Simulation summary

Task: estimate the r2SCAN result for the (1 2 -3) surface of monoclinic MoV8Ge [P2/m, No. 10].
Answer: work function 3.66 eV

Q: What does r2SCAN give for the (1 3 0) surface of orthorhombic CoWNb2B3 [Cmcm, No. 63]?
A: The work function is 4.55 eV.

Task: estimate the r2SCAN result for the (11-3) surface of Ba3BiO6 [P21/c].
Answer: work function 4.92 eV

Task: estimate the r2SCAN result for the (1 0 7) surface of tetragonal Mn6V2Nb [I4/mmm, No. 139].
Answer: work function 4.28 eV